Computed values

| Formula | Space group | Case | Theory | Remark | Surface energy σ [J/m2] |
|---|---|---|---|---|---|
| PdAgCuIn(11-20) surface | No. 156 | 4.6 Å thick layer | PW91 | doubtful: it includes the strain energy of another functional's geometry | 0.97 |
| WPt | Pmma | (001) surface, 19.9 Å film | SevenNet-l3i5 (machine-learned potential) | - | 1.47 |